Calculated properties

As1 Bi1 O3 [P2$_{1}$/c, no. 14]
functional: r2SCAN+D4
lowest zone-centre optical mode frequency: 42 cm⁻¹
maximum phonon frequency ω$_{max}$ at Γ (with NAC): 752 cm⁻¹
total (electronic + ionic) dielectric constant normal to the layers: 21.29

O8 Se1 Te3 [P-1, no. 2]
functional: r2SCAN+D4
lowest zone-centre optical mode frequency: 36 cm⁻¹
maximum phonon frequency ω$_{max}$ at Γ (with NAC): 826 cm⁻¹
total (electronic + ionic) dielectric constant normal to the layers: 11.88

Cr1 O8 Ti2 V2 [P1, no. 1]
functional: r2SCAN+U
lowest zone-centre optical mode frequency: 91 cm⁻¹

As4 Bi4 O11 S1 [P1, no. 1]
functional: r2SCAN+D4
lowest zone-centre optical mode frequency: 38 cm⁻¹
maximum phonon frequency ω$_{max}$ at Γ (with NAC): 752 cm⁻¹

Na2CuTiO4 [C2/m]
functional: r2SCAN+U
lowest zone-centre optical mode frequency: 22 cm⁻¹

In1 P1 Si2 [P2$_{1}$/m, no. 11]
functional: r2SCAN+rVV10
lowest zone-centre optical mode frequency: 49 cm⁻¹
maximum phonon frequency ω$_{max}$ at Γ (with NAC): 495 cm⁻¹
Pekar factor 1/ε$_{∞}$ − 1/ε_0: 0.0102

Cu2 Gd2 O10 Sm2 Ti1 [P2$_{1}$/c, no. 14]
functional: r2SCAN+U
lowest zone-centre optical mode frequency: -94 cm⁻¹

ScNb3O6 [R-3]
functional: DFT-r2SCAN
lowest zone-centre optical mode frequency: 129 cm⁻¹